First-principles data

crystal, space group, system, measured, method, remark, result
titanium orthosilicate, Cmmm, -, -, PBE, -, formation energy from the elements -2.74 eV atom⁻¹
Mg7HgSe6Te2, Amm2, -, -, r2SCAN, doubtful: it includes the strain energy of another functional's geometry, formation energy from the elements -1.20 eV atom⁻¹
ScBN2, Cm, -, -, PW91, -, calculated bandgap 0.68 eV
AgCuAl, I4mm, -, -, PBEsol, -, density of states N(E) averaged over approximately E_F ± 0.2 eV 0.223 states/eV per atom; avg. Fermi velocity v_F 11.05 10⁵ m/s
Sr2NbSnO6, P4/mmm, at 4 GPa, -, MACE-MPA-0 (machine-learned potential), -, cell volume per atom 13.5 Å3/atom
GeSSe, Imma, -, -, RPBE, doubtful: it includes the strain energy of another functional's geometry, formation energy from the elements -0.06 eV atom⁻¹
Ag2CdPb, Fm-3m, -, -, LDA, -, density of states N(E) averaged over approximately E_F ± 0.2 eV 0.317 states/eV per atom; avg. Fermi velocity v_F 11.77 10⁵ m/s
Ta2W2Se5Te3, P3m1, "biaxial ε_∥ = +4.5%, (0001) plane", -, rev-vdW-DF2, -, E_strain 48.26 meV per atom; mean in-plane normal stress in the tension-positive convention 7.024 GPa
wurtzite aluminum antimonide, -, "biaxial ε_∥ = +2.4%, (0001) plane", "unstrained AlSb (phase not stated): band gap = 1.6 eV (indirect, conduction minimum near X)", HSE06@PBE, -, calculated bandgap 1.07 eV
Co2SO6, P42/mnm, -, -, PBE+U, -, formation energy from the elements -1.16 eV atom⁻¹
Y2Al3B3N8, Pm, -, -, PBEsol, -, directionally averaged hole effective mass (harmonic mean) 1.467 mₑ
ScInGaAlS6, R3, "biaxial ε_∥ = -0.5%, (11-20) plane", -, PET-OMAD-S+D3(BJ) (machine-learned potential), -, E_strain 0.444 meV per atom; mean in-plane normal stress in the tension-positive convention -0.741 GPa
KAg2BN2, I4/mmm, -, -, PBEsol, doubtful, density of states N(E) averaged over approximately E_F ± 0.2 eV 0.074 states/eV per atom
La3InB, Pm-3m, with the lattice vectors of La3InC, -, PBEsol, -, bulk modulus B_0 59 GPa
In3Te4, Fd-3m, -, -, PET-MAD-S 1.6 (machine-learned potential), without LO-TO splitting, maximum zone-center phonon frequency (no LO-TO splitting) 149 cm^-1
NaBiZr2O6, R3, -, -, HSE06@PBE, -, calculated bandgap 4.51 eV
SrHfCO, R3m, -0.8% biaxial strain in the (0001) plane, -, HSE06@PBE, -, calculated bandgap 1.76 eV
Ag3Co3Sn2, P4mm, -, -, r2SCAN, doubtful: it includes the strain energy of another functional's geometry, formation energy from the elements 0.20 eV atom⁻¹
InAgOTe, P3m1, with the lattice vectors of YAgOTe, -, r²SCAN+D3(BJ)-ATM, -, density of states N(E) averaged over approximately E_F ± 0.2 eV 0.424 states/eV per atom; avg. Fermi velocity v_F 4.336 10⁵ m/s
HfRu5N6, P-6m2, -, -, AM05, -, density of states N(E) averaged over approximately E_F ± 0.4 eV 0.476 states/eV per atom
Pt8GeSi3, Imm2, under 4 GPa, -, AM05, -, density of states N(E) averaged over approximately E_F ± 0.4 eV 0.355 states/eV per atom
ZrTaNb5N7, Cm, -, -, PBE, -, calculated bandgap 0.00 eV
Li2Be2GeS, P4mm, -, -, mBJ, -, directionally averaged hole effective mass (harmonic mean) 0.489 mₑ
CuPt-ordered Ga2PAs, R3m, +1.5% uniaxial strain along [11-20], "GaP0.5As0.5 (alloy, F-43m): smallest direct gap = 2.04 eV (polycrystal, 1e+17 carriers per cm³, 300 K, electroreflectance)", PBE, -, calculated minimum vertical band gap 0.619 eV
PdF2-type magnesium fluoride, -, -, "MgF2 (P42/mnm): formation enthalpy = -1124 kJ/mol, or -3.883 eV/atom (298 K, fluorine bomb calorimetry)", PET-MAD-S 1.6+D3(BJ) (machine-learned potential), -, formation energy from the elements -3.83 eV atom⁻¹
HfPtSi, F-43m, "(110) biaxial strain, ε_∥ = +2%, ε_⊥ = 0", -, PBE0@PBE, -, calculated bandgap 1.91 eV
Ga3Al3As2Sb4, Cm, -, -, PBE, doubtful: it includes the strain energy of another functional's geometry, formation energy from the elements -0.23 eV atom⁻¹
ZrTi7Si8, Pmmm, -, -, r2SCAN, -, density of states N(E) averaged over approximately E_F ± 0.4 eV 0.542 states/eV per atom
Hf4CN3, Pm-3m, "+1% biaxial strain in the (001) plane, other dimensions held", -, PBEsol, -, density of states N(E) averaged over approximately E_F ± 0.2 eV 0.274 states/eV per atom; E_strain 4.733 meV per atom; mean in-plane normal stress in the tension-positive convention 6.824 GPa
Be12Fe, I4/mmm, on the lattice of Be12Ti, -, LAK, -, density of states N(E) averaged over approximately E_F ± 0.4 eV 0.189 states/eV per atom; spin polarization near E_F -9.30 %; largest on-site spin moment 2.589 μB
Mo6PtAl, Pm-3, "uniaxial ε_[001] = +2%, ε_⊥ = 0", -, PBE, doubtful, density of states N(E) averaged over approximately E_F ± 0.2 eV 0.627 states/eV per atom
Nb2WMoSe8, Pmm2, -, -, r²SCAN+D3(BJ), -, formation energy from the elements -0.82 eV atom⁻¹